First-principles data

1. AgSbS<sub>2</sub>(001) surface (P2/c), 10.8 Å slab: HSE06 hybrid DFT ionization energy 5.90 eV
2. beta-CrRbCl<sub>3</sub>(100) surface (C2/m), 12.0 Å slab: HSE06 hybrid DFT (remark: not the ground state) ionization energy 5.09 eV
3. Zn<sub>2</sub>BeSTe<sub>2</sub>(10-10) surface (P6<sub>3</sub>mc), 10.4 Å slab: PBEsol+D3 ionization energy 5.08 eV
4. Cs2PdBi2 (Cmcm), (010) surface, 22.7 Å film: r2SCAN meta-GGA ionization energy 2.43 eV